Simulation summary

WC predicts that a (1 1 0) slab of tetragonal Mg<sub>5</sub>NiZn<sub>4</sub> in P4/mmm (6.7 Å film) (remark: doubtful) has a density of states within about 0.2 eV of the Fermi level of 0.442 states/eV per atom.

r²SCAN+SOC predicts that a (1 1 0) slab of tetragonal MgZrZn<sub>2</sub> in P4/mmm (8.7 Å film) has a surface energy of 1.28 J/m2.

HSE predicts that a Cl-for-S substitution in rhombohedral Sc<sub>2</sub>BiS in R-3m (1 in 7) has a density of states within about 0.4 eV of the Fermi level of 0.358 states/eV per atom.

HSE gives ilmenite-type ZnSnO3 in R-3 a formation energy of -1.57 eV/atom.

optB86b-vdW gives a (100) slab of MgPt<sub>2</sub>In (about 8 Å thick ({110} on the underlying tetragonal axes), with Sn for the outermost In) (remark: doubtful) a density of states within about 0.2 eV of the Fermi level of 0.345 states/eV per atom.

rVV10 gives an atomically thin sheet of monoclinic HfSnS<sub>4</sub> in C2/c (2 layers) an electron affinity of 5.92 eV.

SCAN+rVV10 gives the (010) surface of ZrInSb2 in Amm2 (5.9 Å film) (remark: doubtful) a density of states within about 0.2 eV of the Fermi level of 0.565 states/eV per atom.

r²SCAN gives a (10-10) slab of hexagonal MoNiAs in P-62m (15.5 Å film) a mean distance to the nearest neighbour of 2.354 Å, a distance between the film's outermost nuclei of 14.56 Å and a shortest distance between two atoms of 2.246 Å.